First-principles data

hybrid DFT (HSE06) gives monoclinic Co3 Pd1 Te8 (C2/m, no. 12) (remark: doubtful: it includes the strain energy of another functional's geometry) a formation energy of -0.25 eV/atom.
SevenNet-0 (machine-learned potential) predicts that rhombohedral As1 Cs1 Na2 (R3m, no. 160) has a bulk modulus of 12 GPa.
DFT (r2SCAN) predicts that monoclinic Ga1 In1 Ta4 (C2/m, no. 12) has a formation energy of -0.01 eV/atom.
hybrid DFT (HSE06) gives rhombohedral As7 Ga1 In6 (R3, no. 146) a calculated smallest direct gap of 0.493 eV.
PET-OMat-S (machine-learned potential) predicts that cubic Ba2 Pd1 S1 (Fd-3m, no. 227) has a volume of 34.7 Å³/atom.
MACE-MPA-0 (machine-learned potential) predicts that monoclinic Br1 C1 I1 N1 P1 Pb2 (Pm, no. 6) has a volume of 30.5 Å³/atom.
PET-OMat-S (machine-learned potential) gives triclinic Cu6 Ni1 Rh4 Ru1 (P-1, no. 2) a lowest optical phonon at the zone centre (negative if imaginary) of 94.08 cm⁻¹.
PET-OMAD-S (machine-learned potential) predicts that tetragonal Al1 Cu3 Ir4 (I4/mmm, no. 139) has a volume of 12.8 Å³/atom.
DFT (r2SCAN) gives Y4HfZr3O14 (R-3m) (-1.5% biaxial strain in the (0001) plane) a volume of 12.8 Å³/atom.
DFT-PBEsol predicts that Hf3Zr2TiAu6 (Cmm2) has a formation energy of -0.55 eV/atom.
PET-OMat-S (machine-learned potential) gives rhombohedral Ag1 Co3 Ni2 Sb6 (R-3, no. 148) an elastic constant C44 of 50.05 GPa, a Poisson's ratio (Hill average) of 0.317, a longitudinal speed of sound in a polycrystal of 4.258 km/s, a transverse speed of sound in a polycrystal of 2.206 km/s and an elastic Debye temperature of 279.3 K.
r²SCAN+rVV10 predicts that W2CrTe4Se2 (P3m1) (no spin) (remark: doubtful: the cells may differ in a second way, such as a distortion that only some of them made, so their differences needn't come from the stated change) has an energy relative to the ferromagnetic start of 665.0 meV per Cr atom.
PBEsol+D3(BJ) predicts that Ga2AlP3 (Cm) (+2% biaxial strain in the (010) plane, other dimensions held) has a hole mass (harmonic mean over directions) of 0.280 m_e.
DFT (LDA) predicts that rutile PbO2 has a formation energy of -1.19 eV/atom. When it is measured, the formation enthalpy is -276.6 kJ/mol (tetragonal, 293 K).
DFT-PBEsol gives tetragonal In2 Mn6 N1 (P4/mmm, no. 123) a formation energy of 0.01 eV/atom.
SevenNet-l3i5 (machine-learned potential) predicts that HfAu2 (I4/mmm) (at 6 GPa) has a lowest optical phonon at the zone centre (negative if imaginary) of 92.81 cm⁻¹.
optPBE-vdW gives orthorhombic Fe2 In1 Y2 (Cmmm, no. 65) (-1.6% (010) biaxial strain) a volume of 20.7 Å³/atom.
hybrid DFT (HSE06) gives MAX-phase V2GaC (+1% (0001) biaxial strain) a calculated band gap of 0.00 eV.
MS-PBEl predicts that monoclinic Al5 Ni1 Ta1 Ti1 (P2, no. 3) has a density of states within about 0.2 eV of the Fermi level of 0.636 states/eV per atom.
DFT (r2SCAN) gives WTi2IrO8 (Cmm2) (+1.5% uniaxial strain along [001]) a volume of 10.9 Å³/atom.
PET-MAD-S 1.6 (machine-learned potential) gives tetragonal As1 Pb1 Pd5 (P4/mmm, no. 123) (-0.8% (001) biaxial strain) a volume of 16.6 Å³/atom.
DFT (r2SCAN) predicts that tetragonal Al2 O6 Pb1 Sn1 (P4/mmm, no. 123) has a density of states within about 0.2 eV of the Fermi level of 0.186 states/eV per atom.
MACE-MPA-0 (machine-learned potential) gives double perovskite Sr2FeNbO6 (I4/m, no. 87) (remark: not the ground state) a volume of 13.1 Å³/atom.
DFT-PBEsol predicts that orthorhombic Al7 Co1 Ta2 Ti2 (Imm2, no. 44) (-1.5% equibiaxial strain in (001), other strain components zero) has a net magnetic moment of 0.03 μB/atom.
M11 gives Sc6WO12 (R-3) (at 4.5 GPa) a calculated smallest direct gap of 10.36 eV.
PET-OMat-S (machine-learned potential) predicts that monoclinic Cd1 Hg6 Pb1 Se8 (Pm, no. 6) has a formation energy of -0.26 eV/atom.
hybrid DFT (HSE06) predicts that α-MoCl4 (lattice parameters set to NbCl4 values) (remark: doubtful: the cells may be in different spin or electronic states, so their differences needn't come from the stated change) has a net magnetic moment of 0.20 μB/atom.
AM05 gives tetragonal As1 Cu2 Na1 Se4 (P-42m, no. 111) a formation energy of -0.14 eV/atom.
r²SCAN+SOC predicts that rhombohedral La4 Zn3 (R-3, no. 148) has a formation energy of -0.24 eV/atom.
mBEEF gives tetragonal Gd1 Te2 (P4/nmm, no. 129) (-1% [001] uniaxial strain) a net magnetic moment of 2.32 μB/atom.
DFT (r2SCAN) gives rhombohedral Ca1 H1 Hg1 P1 (R-3m, no. 166) a bulk modulus of 57 GPa.
MACE-MPA-0 (machine-learned potential) predicts that tetragonal Pd9 V7 (I4/mmm, no. 139) has an elastic constant C44 of 104.8 GPa, a Poisson's ratio (Hill average) of 0.302, a longitudinal speed of sound in a polycrystal of 5.372 km/s, a transverse speed of sound in a polycrystal of 2.860 km/s and an elastic Debye temperature of 391.1 K.